Simulation summary

Compound & System & Method & Result \\
\hline
gaseous SiH2(iBu)⁻ & singlet, anion of: dihydrido(isobutyl)silicon & ωB97X-D3(BJ) & Si-H distance (center to ligand) 1.542 Å; Si-C distance (center to ligand) 1.959 Å; smallest C-Si-H angle 97 degrees; largest C-Si-H angle 99 degrees; H-Si-H angle 95 degrees \\
intermediate in the aqueous cleavage of the Si-H bond of Si(SiH3)(NH2)(OH)-H (a cluster model of silicon with nitrogen) by HF & 3 further explicit waters, etchant at 1 mol/L, associative path; at this point: adduct & B3LYP-D4/C-PCM & Si-H distance (bond to the leaving group) 1.514 Å; Si-F distance (new bond) 1.705 Å; angle between the new bond and the bond to the leaving group 95 degrees \\
the transition state of the gas-phase ligand exchange SiHCl3 + AlI3 → SiCl3I + AlHI2 & singlet path & ωB97X-D3(BJ) & Si-H distance (breaking bond) 1.58 Å; Si-H Mayer bond order (breaking bond) 0.56; Al-I distance (breaking bond) 2.52 Å; Al-I Mayer bond order (breaking bond) 0.86; Si-I distance (forming bond) 2.78 Å; Si-I Mayer bond order (forming bond) 0.60 \\
gaseous SiHMeCl & name: chlorohydrido(methyl)silicon & ωB97X-D3(BJ) & Si-H distance (center to ligand) 1.489 Å; Si-C distance 1.869 Å; Si-Cl distance 2.063 Å; C-Si-Cl angle 109 degrees; C-Si-H angle 112 degrees; Cl-Si-H angle 107 degrees \\